With r2SCAN+rVV10, we obtain for trigonal ordered Hf0.25Zr0.75N (No. 164) (pressure: 8 GPa) a mean atomic volume of 11.5 Å3/atom.

With CHGNet 0.3.0 (machine-learned potential), we obtain for MgZnTe2 (P3m1) (+4.5% biaxial strain in the (11-20) plane) a mean atomic volume of 32.8 Å3/atom.